Computed values

## ScTi$_3$In$_3$ [P6$_3$/m], (0001) face, thickness t = 11.7 Å
MS0 results
density of electronic states g(E) within roughly 0.2 eV on either side of the Fermi level: 0.956 states/eV per atom

## AuSnBi [F-43m], (110) surface, 9.7 Å film
r²SCAN+SOC results
remark: doubtful
density of electronic states g(E) within roughly 0.2 eV on either side of the Fermi level: 0.415 states/eV per atom

## CaNiSi$_2$ [P6$_3$/mmc], (11$\bar{2}$0) face, thickness t = 7.7 Å
HISS results
density of electronic states g(E) within roughly 0.2 eV on either side of the Fermi level: 0.270 states/eV per atom

## Ba$_2$IrO$_4$ [I4/mmm], (001) face, thickness t = 13.2 Å
LDA results
density of electronic states g(E) within roughly 0.2 eV on either side of the Fermi level: 0.549 states/eV per atom

## kotulskite (palladium monotelluride), (11$\bar{2}$0) face, thickness t = 6.2 Å
HSE06 results
remark: doubtful
density of electronic states g(E) within roughly 0.2 eV on either side of the Fermi level: 0.315 states/eV per atom

## YCuP [I4$_1$md], (110) face, thickness t = 6.9 Å
PBEsol results
density of electronic states g(E) within roughly 0.2 eV on either side of the Fermi level: 0.458 states/eV per atom

## CaLaPdAu [F-43m], (110) surface, 12.7 Å film
WC results
remark: doubtful
density of electronic states g(E) within roughly 0.2 eV on either side of the Fermi level: 0.755 states/eV per atom

## Pt$_2$Zn$_4$AlSi, thin (11$\bar{2}$0)-oriented layer, thickness ≈ 10 Å, indices referred to the ordered cell, Pd substituted for the outermost Pt
HSE06 results
remark: doubtful
density of electronic states g(E) within roughly 0.2 eV on either side of the Fermi level: 0.244 states/eV per atom

## Si$_4$CGe$_3$ [P3m1]
r²SCAN+rVV10 results
density of electronic states g(E) within roughly 0.2 eV on either side of the Fermi level: 0.104 states/eV per atom

## Ti2VSi2 [P4/mbm], (100) surface, 9.6 Å film
PBEsol results
density of electronic states g(E) within roughly 0.2 eV on either side of the Fermi level: 0.775 states/eV per atom
spin polarization around the Fermi energy: -9.24 %
maximum local spin moment: 0.974 Bohr magnetons

## Ti2ZnAl3 [Cmmm]
vdW-DF3-opt1 results
density of electronic states g(E) within roughly 0.2 eV on either side of the Fermi level: 0.515 states/eV per atom

## Ta$_4$NbMo$_5$ [P4/mmm], (110) face, thickness t = 4.5 Å
HSEsol results
remark: doubtful
density of electronic states g(E) within roughly 0.2 eV on either side of the Fermi level: 0.953 states/eV per atom

## Ti$_4$Mo$_3$ [R$\bar{3}$m], (10$\bar{1}$1) face, thickness t = 11.3 Å
PBEsol results
density of electronic states g(E) within roughly 0.2 eV on either side of the Fermi level: 1.540 states/eV per atom

## Zr$_3$NO [R$\bar{3}$], (0001) face, thickness t = 5.2 Å
SOGGA results
density of electronic states g(E) within roughly 0.2 eV on either side of the Fermi level: 0.806 states/eV per atom

## Sc2Zr3N4 [P-3m1]
HSE06 results
remark: doubtful: the average over energy may be far from the value at the Fermi level itself, and can even change the other way
density of electronic states g(E) within roughly 0.2 eV on either side of the Fermi level: 0.283 states/eV per atom

## ScRhCoIn [F$\bar{4}$3m], (110) face, thickness t = 6.6 Å
MVS results
remark: doubtful
density of electronic states g(E) within roughly 0.2 eV on either side of the Fermi level: 0.592 states/eV per atom

## PdAu [Pmma], (100) face, thickness t = 4.7 Å
MS1 results
density of electronic states g(E) within roughly 0.2 eV on either side of the Fermi level: 0.911 states/eV per atom

## Ba$_6$Au$_2$Al [Fmmm]
r2SCAN results
density of electronic states g(E) within roughly 0.2 eV on either side of the Fermi level: 0.918 states/eV per atom

## WTiSi$_2$C$_4$ [P3m1], (11$\bar{2}$0) face, thickness t = 4.7 Å
rev-vdW-DF2 results
density of electronic states g(E) within roughly 0.2 eV on either side of the Fermi level: 0.178 states/eV per atom

## Mn$_3$Co, thin (0001)-oriented layer, ~8 Å thick, outermost Co replaced by Ru
PBEsol results
density of electronic states g(E) within roughly 0.2 eV on either side of the Fermi level: 1.050 states/eV per atom

## PdNiSn$_2$ [P$\bar{3}$m1]
vdW-DF3-opt1 results
density of electronic states g(E) within roughly 0.2 eV on either side of the Fermi level: 0.511 states/eV per atom
Fermi-surface average of v$_F$: 7.252 10⁵ m/s

## Ta$_2$WMo$_3$N$_4$ [P4mm]
HSEsol results
density of electronic states g(E) within roughly 0.2 eV on either side of the Fermi level: 0.235 states/eV per atom

## Y$_3$PBi$_2$ [P$\bar{3}$m1]
AM05 results
density of electronic states g(E) within roughly 0.2 eV on either side of the Fermi level: 0.243 states/eV per atom

## CsCl-type DyAl, (110) face, thickness t = 5.0 Å
PBEsol results
remark: doubtful
density of electronic states g(E) within roughly 0.2 eV on either side of the Fermi level: 3.800 states/eV per atom

## MgIr$_2$In [Fm$\bar{3}$m], (110) face, thickness t = 4.5 Å
HISS results
remark: doubtful
density of electronic states g(E) within roughly 0.2 eV on either side of the Fermi level: 0.495 states/eV per atom

## MnCo$_5$Ga$_6$ [Immm], (001) face, thickness t = 12.0 Å
PBEsol results
density of electronic states g(E) within roughly 0.2 eV on either side of the Fermi level: 0.612 states/eV per atom
spin polarization around the Fermi energy: -13.72 %
maximum local spin moment: 2.865 Bohr magnetons

## TiNbMoZn [P4mm]
BEEF-vdW results
density of electronic states g(E) within roughly 0.2 eV on either side of the Fermi level: 0.862 states/eV per atom
Fermi-surface average of v$_F$: 2.746 10⁵ m/s

## vanadium dioxide [I4/m], (100) face, thickness t = 10.0 Å
SOGGA results
density of electronic states g(E) within roughly 0.2 eV on either side of the Fermi level: 0.421 states/eV per atom
spin polarization around the Fermi energy: 98.81 %
maximum local spin moment: 1.208 Bohr magnetons

## Ti2CSb [R-3m], (11-20) surface, 9.6 Å film
HSE06 results
density of electronic states g(E) within roughly 0.2 eV on either side of the Fermi level: 0.426 states/eV per atom

## Y$_5$N [R$\bar{3}$m]
HSE06 results
density of electronic states g(E) within roughly 0.2 eV on either side of the Fermi level: 0.827 states/eV per atom

## Ti4RuCoCu2 [P4mm], (110) surface, 8.6 Å film
r2SCAN results
remark: doubtful
density of electronic states g(E) within roughly 0.2 eV on either side of the Fermi level: 0.780 states/eV per atom
spin polarization around the Fermi energy: -0.91 %
maximum local spin moment: 1.558 Bohr magnetons

## ScZrIn [I4mm], (100) face, thickness t = 8.2 Å
LDA results
density of electronic states g(E) within roughly 0.2 eV on either side of the Fermi level: 1.122 states/eV per atom